Simulation summary

[r2SCAN+rVV10] orthorhombic SnS(100)/cubic CdS(110): work of separation = 0.292 J/m^2, d_min (film–substrate) = 2.79 Å, interface dipole potential = -0.385 eV
[r2SCAN+rVV10] TaN-ended TaN(11−21) (ε-TaN structure) with a W(110) overlayer: work of separation = 3.61 J/m^2, work of adhesion (lesser of the work of separation and twice the metal surface energy) = 3.61 J/m^2, Young's contact angle = 94.5 deg, interfacial separation = 2.02 Å
[r2SCAN+rVV10] tetragonal MnGa(001)/orthorhombic SrSnO3(010) (remark: this method failed a lab check: work of separation): work of separation = 2.28 J/m^2
[r2SCAN+rVV10] tetragonal La2BiO2(101)/hexagonal CdS(0001)B, lattice match 2 (remark: this method failed a lab check: work of separation): work of separation = 1.15 J/m^2
[r2SCAN+rVV10] Im-3m W(110) on P6/mmm La10Si8O3(10-10): work of separation = 3.07 J/m^2, d_min (film–substrate) = 2.51 Å, work function of W minus that of La10Si8O3 = 2.08 eV
[r2SCAN+rVV10] cubic LiF(100)/orthorhombic Rb2PtS2(011): work of separation = 0.308 J/m^2, d_min (film–substrate) = 2.83 Å, interface dipole potential = 0.310 eV
[r2SCAN+rVV10] hexagonal MoP(10-10)/tetragonal SnO2(110), lattice match 3 (remark: this method failed a lab check: work of separation): work of separation = 1.87 J/m^2
[r2SCAN+rVV10] orthorhombic SrCaGe(100)/orthorhombic SrCaSi(100), lattice match 2: work of separation = 1.58 J/m^2, d_min (film–substrate) = 3.08 Å, interface dipole potential = 0.0615 eV
[r2SCAN+rVV10] R-3c InF3(10-14) on P43212 ZnP2(001): work of separation = 1.08 J/m^2, d_min (film–substrate) = 1.94 Å, interface dipole potential = 2.13 eV
[r2SCAN+rVV10] Ti-ended Ti3SiC2(0001) (312 MAX type) with a Cu(111) overlayer: work of separation = 4.19 J/m^2, work of adhesion (lesser of the work of separation and twice the metal surface energy) = 3.71 J/m^2, Young's contact angle = 0 deg, interfacial separation = 2.30 Å
[r2SCAN+rVV10] Pm-3m AuZn(110) on Cmcm VB(010): work of separation = 3.31 J/m^2, d_min (film–substrate) = 2.46 Å, work function of AuZn minus that of VB = 0.991 eV
[r2SCAN+rVV10] rhombohedral B(11-20)/tetragonal BaTiO3(110): work of separation = 1.88 J/m^2, d_min (film–substrate) = 1.36 Å, interface dipole potential = 0.672 eV